First-principles data

antiperovskite ZnCNi3 was studied in DFT-r2SCAN, where its density of states within about 0.2 eV of the Fermi energy equals 0.783 states/eV per atom. Within DFT-PBE, B2 IrAl (space group Pm-3m, #221) (remark: doubtful) is found to have a density of states within about 0.2 eV of the Fermi energy of 0.257 states/eV per atom. Within DFT (LDA), CSi3 (space group R3m) is found to have a density of states within about 0.2 eV of the Fermi energy of 0.179 states/eV per atom and a Fermi-surface average of vF of 6.749 10⁵ m/s. B2 RhAl (space group Pm-3m, #221) was studied in DFT (LDA), where its density of states within about 0.2 eV of the Fermi energy equals 0.272 states/eV per atom, its Fermi-surface average of vF equals 5.138 10⁵ m/s, its polycrystalline shear modulus in the Voigt-Reuss-Hill approximation equals 103.6 GPa, its aggregate Young's modulus Y (VRH) equals 269.8 GPa, its C11 equals 332.5 GPa and its C12 equals 173.7 GPa. Within DFT (LDA), TaAl3 (space group I4/mmm, #139) (constrained to the VAl3 lattice) is found to have a density of states within about 0.2 eV of the Fermi energy of 0.127 states/eV per atom. Within DFT-PBE, HfMoSi (space group P3m1, #156) is found to have a density of states within about 0.2 eV of the Fermi energy of 0.519 states/eV per atom and a Fermi-surface average of vF of 4.185 10⁵ m/s. Within BLYP, CaGa (space group Cmcm, #63) (constrained to the CaSi lattice) is found to have a density of states within about 0.2 eV of the Fermi energy of 0.773 states/eV per atom and a Fermi-surface average of vF of 3.503 10⁵ m/s. alpha-ThSi2-type CaSi2 was studied in WC, where its density of states within about 0.2 eV of the Fermi energy equals 0.262 states/eV per atom. In experiments on unstrained Cu (Fm-3m), the plasma energy is 8.7 eV (Drude fit with constant interband permittivity), the plasma energy is 8.76 eV (Drude fit to optical data) and the plasma energy is 8.4 eV (300 K, infrared Drude fit). Cu (space group Fm-3m, #225) (-2.25% equibiaxial strain in (001)) was studied in DFT (LDA), where its density of states within about 0.2 eV of the Fermi energy equals 0.276 states/eV per atom, its Fermi-surface average of vF equals 11.52 10⁵ m/s, its direction-averaged Drude plasma frequency equals 9.531 eV, its in-plane Drude plasma frequency equals 9.517 eV, its Drude plasma frequency for light polarized along c equals 9.558 eV and its ρ0λ averaged over transport directions equals 6.273 10⁻¹⁶ Ω m². Within DFT-PBE, hcp Zn (space group P63/mmc) (+1.2% uniaxial strain along [11-20]) is found to have a density of states within about 0.2 eV of the Fermi energy of 0.208 states/eV per atom and a Fermi-surface average of vF of 13.33 10⁵ m/s. alpha-Mg was studied in WC, where its density of states within about 0.2 eV of the Fermi energy equals 0.375 states/eV per atom and its Fermi-surface average of vF equals 10.36 10⁵ m/s. Within DFT-r2SCAN, fluorite-type CoSi2 (uniaxial [110] strain of -1%) is found to have a density of states within about 0.2 eV of the Fermi energy of 0.320 states/eV per atom, a Fermi-surface average of vF of 7.869 10⁵ m/s, a strain energy of 0.833 meV per atom and a uniaxial stress σ (positive in tension) of -2.147 GPa. ordered Ta0.75Nb0.25C (space group Pm-3m, #221) was studied in DFT-PBE (remark: doubtful), where its density of states within about 0.2 eV of the Fermi energy equals 0.324 states/eV per atom. HfAu2Al (space group Fm-3m) was studied in MS2, where its density of states within about 0.2 eV of the Fermi energy equals 0.299 states/eV per atom. FeB-type TiSi (space group Pnma) was studied in DFT-PBEsol, where its density of states within about 0.2 eV of the Fermi energy equals 0.298 states/eV per atom. A15 V3Pt (space group Pm-3n, #223) was studied in DFT-PBEsol, where its density of states within about 0.2 eV of the Fermi energy equals 1.343 states/eV per atom. orthorhombic OsB2 (space group Pmmn) (+2.4% biaxial strain in the (010) plane) was studied in DFT-PBE, where its density of states within about 0.2 eV of the Fermi energy equals 0.230 states/eV per atom, its strain energy equals 20.30 meV per atom and its mean in-plane stress (negative in compression) equals 14.14 GPa. LuPd2In (space group Fm-3m, #225) (constrained to the ScPd2In lattice) was studied in DFT-PBEsol, where its density of states within about 0.2 eV of the Fermi energy equals 0.443 states/eV per atom and its Fermi-surface average of vF equals 7.403 10⁵ m/s. Within PBEsol+SOC, TiVB2 (space group P4/mmm, #123) is found to have a density of states within about 0.2 eV of the Fermi energy of 0.379 states/eV per atom and a Fermi-surface average of vF of 5.866 10⁵ m/s. α-Ge was studied in GFN1-xTB (tight binding), where its density of states within about 0.2 eV of the Fermi energy equals 0.023 states/eV per atom. L12 Ag3In (under an applied pressure of 2.5 GPa) was studied in DFT (LDA) (remark: doubtful), where its density of states within about 0.2 eV of the Fermi energy equals 0.278 states/eV per atom. Within rev-vdW-DF2, rock-salt ZrC (space group Fm-3m) (+1.5% biaxial strain in the (001) plane) is found to have a density of states within about 0.2 eV of the Fermi energy of 0.153 states/eV per atom, a Fermi-surface average of vF of 5.521 10⁵ m/s, a strain energy of 9.370 meV per atom and a mean in-plane stress (negative in compression) of 7.527 GPa. Within DFT-PBE, Hf2CN (space group P4/mmm, #123) is found to have a density of states within about 0.2 eV of the Fermi energy of 0.216 states/eV per atom and a Fermi-surface average of vF of 9.109 10⁵ m/s. Experiment gives unstrained K (bcc, Im-3m) a plasma energy of 3.72 eV (optical). Within DFT-PBEsol, K (space group Im-3m) (-2.4% biaxial strain in the (110) plane) is found to have a density of states within about 0.2 eV of the Fermi energy of 0.730 states/eV per atom, a Fermi-surface average of vF of 8.326 10⁵ m/s, a direction-averaged Drude plasma frequency of 4.267 eV, a ρ0λ averaged over transport directions of 21.44 10⁻¹⁶ Ω m², a strain energy of 1.563 meV per atom and a mean in-plane stress (negative in compression) of -0.172 GPa. AlB2-type ScB2 (space group P6/mmm) (+2.25% shear strain between [11-20] and [1-100]) was studied in WC, where its density of states within about 0.2 eV of the Fermi energy equals 0.307 states/eV per atom and its Fermi-surface average of vF equals 6.022 10⁵ m/s. tetragonal ZrH2 (uniaxial [100] strain of -3.6%) was studied in DFT-r2SCAN, where its density of states within about 0.2 eV of the Fermi energy equals 0.268 states/eV per atom, its Fermi-surface average of vF equals 3.725 10⁵ m/s, its direction-averaged Drude plasma frequency equals 3.510 eV, its ρ0λ averaged over transport directions equals 17.77 10⁻¹⁶ Ω m², its strain energy equals 4.944 meV per atom and its uniaxial stress σ (positive in tension) equals -3.308 GPa. Within DFT-PBEsol, YNiC2 (space group Amm2, #38) is found to have a density of states within about 0.2 eV of the Fermi energy of 0.312 states/eV per atom, a Fermi-surface average of vF of 3.581 10⁵ m/s, a direction-averaged Drude plasma frequency of 3.115 eV and a ρ0λ averaged over transport directions of 20.71 10⁻¹⁶ Ω m². HfNbTiN3 (space group I4mm) was studied in DFT (LDA), where its density of states within about 0.2 eV of the Fermi energy equals 0.335 states/eV per atom. NaTl-type LiGa was studied in DFT-PBE (remark: doubtful), where its density of states within about 0.2 eV of the Fermi energy equals 0.128 states/eV per atom and its direction-averaged Drude plasma frequency equals 2.943 eV. alpha-LaC2 (under an applied pressure of 12 GPa) was studied in DFT-PBE, where its density of states within about 0.2 eV of the Fermi energy equals 0.305 states/eV per atom and its Fermi-surface average of vF equals 7.788 10⁵ m/s. Within DFT-r2SCAN, BaAlGa (space group P-6m2, #187) is found to have a density of states within about 0.2 eV of the Fermi energy of 0.580 states/eV per atom, a Fermi-surface average of vF of 3.344 10⁵ m/s, a polycrystalline shear modulus in the Voigt-Reuss-Hill approximation of 28.19 GPa, an aggregate Young's modulus Y (VRH) of 68.47 GPa, a C11 of 86.25 GPa and a C12 of 28.20 GPa. fluorite-type AuIn2 was studied in DFT (LDA), where its density of states within about 0.2 eV of the Fermi energy equals 0.333 states/eV per atom and its Fermi-surface average of vF equals 11.68 10⁵ m/s.